Simulation summary

We ran r2SCAN meta-GGA on a Zn atom (bonded to 3 O; to 4 O without the defect; 1.99 Å from the defect) at an O vacancy (charge 0; the missing O was bonded to 1 In, 1 Ga and 2 Zn; nearest metals In at 1.9 Å, Zn at 2.0 Å, Zn at 2.2 Å, Ga at 2.3 Å and Zn at 3.6 Å) in amorphous InGaZnO4 of low density (5.53 g/cm³) (remark: not checked against measurements; a learned potential made the glass; with the core hole its sign may differ) and found that its initial-state ΔBE(Zn 1s) vs. the Zn mean in the defect-free film is 0.64 eV and its initial-state contribution to the Zn 1s binding energy shift, referenced to the same atom with no defect present is 0.46 eV.